First-principles data

- non-crystalline In–Ga–Zn oxide with [In]:[Ga]:[Zn] = 3:2:1, O atom (bonded to 3 In and 1 Ga; 3.89 Å from the defect) at interstitial H (charge -1; as H on metal; nearest metals In at 1.9 Å, In at 1.9 Å, Zn at 2.7 Å, In at 3.2 Å and In at 3.3 Å): HSE06 on r2SCAN geometries (remark: such values missed their lab check; a learned potential made the glass; usually not the lowest form at this charge) ¹⁷O C_Q -1.49 MHz
- platinum dialuminide (space group Fm-3m, no. 225), C hopping between interstitial positions, at the highest-energy saddle point for 3D diffusion, C coordinated by 2 Al and 2 Pt: r2SCAN net Bader charge of carbon -1.70 e, V_Bader(C) 15.0 Å3
- an isolated pair of neutral Ne and Sn atoms, lowest electronic state found, relative to the separate atoms: scalar-relativistic CCSD(T) (remark: not checked against measurements) E_int at R = 1.1 Å 55.75 eV, E_int at R = 1.2 Å 34.91 eV, E_int at R = 1.3 Å 22.06 eV, E_int at R = 1.4 Å 14.11 eV, E_int at R = 1.5 Å 9.155 eV, E_int at R = 1.6 Å 6.028 eV
- dissociative electron ionisation of an isolated MoF5Cl molecule giving neutral MoF5, Cl⁺ and 2 outgoing electrons: PBE0-D3(BJ)//ωB97X-D3(BJ) (remark: not checked against measurements) thermochemical threshold at 0 K 15.00 eV
- elementary step acac* → CH3C(O)CHC(CH2)O* + H* on CoAl(110) terminated by both Al and Co, acac: acetylacetonate: optB88-vdW//rev-vdW-DF2 (remark: not checked against measurements) ΔrE for separately adsorbed species -0.31 eV
- amorphous In-Ga-Zn oxide (In:Ga:Zn = 1:1:2), In atom (neighbours O at 2.06, 2.13, 2.16, 2.32 and 2.34 Å; nearest metal Zn at 2.98 Å; 2.13 Å from the defect) at an O vacancy (charge +1; the missing O was bonded to 2 In, 1 Ga and 1 Zn; nearest metals Ga at 1.9 Å, In at 2.1 Å, Zn at 2.5 Å, In at 2.7 Å and Ga at 3.0 Å): LAK on r2SCAN geometries (remark: a learned potential made the glass; this form is never the stable one in HSE06) l = 0 component of the spin population in the atom's PAW augmentation sphere 0.025 electrons, p contribution to the atom's net spin in its projector augmented-wave (PAW) sphere 0.023 electrons, net spin of d character in the atom's projector augmented-wave sphere 0.007 electrons
- one phosphorus atom incorporated on the rhodium sublattice of RhAl at 2.3 Å below the Al/Rh-terminated (110) face, off-site relaxation of P: BEEF-vdW on rescaled rev-vdW-DF2 geometries (remark: the same calculation in rev-vdW-DF2 missed its lab check on pure metals; metastable, as a structure with a displaced host atom lies lower) reaction energy of P-for-Rh substitution by PH3 gas, with 3/2 H2(g) and solid Rh as by-products 2.67 eV, impurity segregation energy, E(this site) − E(same site type 4.3 Å deep) -0.69 eV
- t-PbTiO3, 180° domain wall, (110) wall plane, held at its room-temperature lattice: LDA on r2SCAN+rVV10 geometries (remark: not checked against measurements) EDW 173.5 mJ/m²
- gaseous SeHEt, name: ethylhydridoselenium: binary-encounter-Bethe (BEB) theory on Hartree-Fock orbitals with an ωB97M-V threshold (remark: not checked against measurements) Maxwellian electron-impact ionization rate coefficient at Te = 2 eV 4.5e-16 m³/s, Maxwellian electron-impact ionization rate coefficient at Te = 3 eV 3e-15 m³/s, Maxwellian electron-impact ionization rate coefficient at Te = 5 eV 1.7e-14 m³/s, Maxwellian electron-impact ionization rate coefficient at Te = 10 eV 7.9e-14 m³/s
- CH3OH on CsCl-type RuSi(110) terminated by both Ru and Si: detailed balance with unit sticking on rev-vdW-DF2 (remark: this method missed its lab check on binding energies) log10 k_des(200 °C) in s⁻¹ 10.5, log10 k_des(300 °C) in s⁻¹ 11.4, log10 k_des(400 °C) in s⁻¹ 12.0
- a-InGaZnO4 obtained at a quenching rate of 3 K ps⁻¹, O atom (bonded to 1 In, 2 Ga and 1 Zn; 3.14 Å from the defect) at interstitial H (charge -1; as a hydroxyl; nearest metals Ga at 2.4 Å, Ga at 2.4 Å, In at 2.6 Å, In at 2.7 Å and In at 2.9 Å): HSE06 on r2SCAN geometries (remark: such values missed their lab check; a learned potential made the glass; metals trap two of the electrons, and in HSE06 such forms are almost never as stable as charge +1) ¹⁷O C_Q 3.41 MHz
- F on O's site in amorphous In-Zn oxide (In:Zn = 5:1), at an O site originally bonded to In at 2.04 Å, In at 2.11 Å, In at 2.15 Å, Fermi level at the conduction band minimum, against ½F2 and ½O2: r2SCAN (remark: a learned potential made the glass; not checked against measurements; one site in one model; in a larger cell the conduction band may take its electrons; includes a lasting rearrangement of the glass) formation energy in charge state -1 1.98 eV